Q: What does DFT (r2SCAN) give for Pt2B in Pnnm (remark: doubtful)?
A: The lattice constant a is 4.257 Å.

Task: estimate the DFT (r2SCAN) result for orthorhombic SnGe in Amm2, no. 38.
Answer: lattice constant a 5.543 Å, lattice constant b 10.66 Å, lattice constant c 6.276 Å, density 6.851 g/cm³, mean distance to the nearest neighbour 2.729 Å and shortest distance from Sn to another atom 2.759 Å